First-principles data

With HSE06, we obtain for Ta diffusing interstitially in θ-aluminum oxide (path: the lowest for long-range travel along one line, charge +2) (remark: a rival form or path lies close; the supercell may bias an open shell's anisotropy; not checked against measurements) a lowest principal component of the activation elastic dipole tensor, transition state minus the orientation average of the ground state (positive if the crystal expands) of -5.0 eV, a second-largest eigenvalue of the migration dipole tensor P_sad − ⟨Pgs⟩, ground state averaged over its orientations, positive sign for dilation of 0.7 eV and a largest principal value of the saddle-point elastic dipole tensor relative to the orientationally averaged ground-state dipole tensor (positive for lattice expansion) of 4.7 eV.
With HSE06, we obtain for As diffusing interstitially in rhombohedral perovskite LAO (path: the lowest for long-range travel, charge +3) (remark: rough, as the host's stress is far from linear; an unconfirmed saddle; not checked against measurements) a lowest principal component of the activation elastic dipole tensor, transition state minus the orientation average of the ground state (positive if the crystal expands) of -9.6 eV, a second-largest eigenvalue of the migration dipole tensor P_sad − ⟨Pgs⟩, ground state averaged over its orientations, positive sign for dilation of -3.5 eV and a largest principal value of the saddle-point elastic dipole tensor relative to the orientationally averaged ground-state dipole tensor (positive for lattice expansion) of 12.8 eV.
Calculations on He diffusing interstitially in θ-tantalum nitride in P-6m2 (path: the lowest for long-range travel along one line) with PBEsol (remark: not checked against measurements) yield a lowest principal component of the activation elastic dipole tensor, transition state minus the orientation average of the ground state (positive if the crystal expands) of -4.1 eV, a second-largest eigenvalue of the migration dipole tensor P_sad − ⟨Pgs⟩, ground state averaged over its orientations, positive sign for dilation of 1.3 eV and a largest principal value of the saddle-point elastic dipole tensor relative to the orientationally averaged ground-state dipole tensor (positive for lattice expansion) of 1.3 eV.
Calculations on He diffusing interstitially in ZrSiO4 (zirconium silicate) in I4_1/amd (path: the lowest for long-range travel along one line, charge 0) with HSE06 (remark: not checked against measurements) yield a lowest principal component of the activation elastic dipole tensor, transition state minus the orientation average of the ground state (positive if the crystal expands) of -1.0 eV, a second-largest eigenvalue of the migration dipole tensor P_sad − ⟨Pgs⟩, ground state averaged over its orientations, positive sign for dilation of -0.2 eV and a largest principal value of the saddle-point elastic dipole tensor relative to the orientationally averaged ground-state dipole tensor (positive for lattice expansion) of 2.1 eV.